Simulation summary

Calculations on PbTi(PO₄)₂ in C2/c, no. 15 with r²SCAN yield a calculated bandgap energy of 3.1 eV.

With r²SCAN, we obtain for Cr₄Fe₅ in I4/mmm, no. 139 a calculated bandgap energy of 0.0 eV.

With HSE06, we obtain for Cs₂TlCrF₆ in Fm-3m, no. 225 a calculated bandgap energy of 5.7 eV.

Calculations on MgRuRhGe in F-43m, no. 216 with r²SCAN yield a calculated bandgap energy of 0.0 eV.

With HSE06, we obtain for Li₂MgGeS₄ in Pmn2₁, no. 31 a calculated bandgap energy of 3.9 eV.

With HSE06, we obtain for Rb₃La₃NpS₈ in R-3m, no. 166 a calculated bandgap energy of 2.9 eV.

With r2SCAN+rVV10, we obtain for Cs₂AuTaS₄ in Fddd, no. 70 a calculated bandgap energy of 2.5 eV.

With HSE06, we obtain for Ba₂PbAs₂O₆ in R-3m, no. 166 a calculated bandgap energy of 3.7 eV.

Calculations on Mg₂VPd₈ in C2/m, no. 12 with r²SCAN yield a calculated bandgap energy of 0.0 eV.

Calculations on BaPt(PO₄)₂ in C2/m, no. 12 with HSE06 yield a calculated bandgap energy of 3.4 eV.

With r²SCAN, we obtain for LaAu₂Ga₂ in I4/mmm, no. 139 a calculated bandgap energy of 0.0 eV.

Calculations on C20H14ClN in P-1 with HSE06 yield a calculated bandgap energy of 3.7 eV.

Calculations on C₃₈H₃₀CuN₄O₄ in P-1, no. 2 with HSE06 yield a calculated bandgap energy of 2.8 eV.

Calculations on SrPd(PO4)2 in C2/c with HSE06 yield a calculated bandgap energy of 2.6 eV.

With HSE06, we obtain for Mg₂OSe in Pmmn, no. 59 a calculated bandgap energy of 3.6 eV.

Calculations on Ra2AsCl in R-3m with HSE06 yield a calculated bandgap energy of 1.8 eV.